First-principles data

orthorhombic La2YZnTe5 [Cmc21]
functional: r2SCAN+rVV10
⟨V_Bader⟩(La): 23.8 Å3
⟨V_Bader⟩(Y): 16.5 Å3
⟨V_Bader⟩(Zn): 15.6 Å3
⟨V_Bader⟩(Te): 39.0 Å3

monoclinic In2SnBi3 [P21/m]
functional: r2SCAN+rVV10
⟨V_Bader⟩(In): 25.4 Å3
⟨V_Bader⟩(Sn): 28.7 Å3
⟨V_Bader⟩(Bi): 32.5 Å3

YMn6Ge6 [Immm]
functional: r2SCAN
⟨V_Bader⟩(Y): 14.0 Å3
⟨V_Bader⟩(Mn): 11.9 Å3
⟨V_Bader⟩(Ge): 17.4 Å3

Ba2AgO2Br [R-3m]
functional: r2SCAN+rVV10
⟨V_Bader⟩(Ag): 32.0 Å3
⟨V_Bader⟩(Ba): 27.1 Å3
⟨V_Bader⟩(O): 17.3 Å3
⟨V_Bader⟩(Br): 38.9 Å3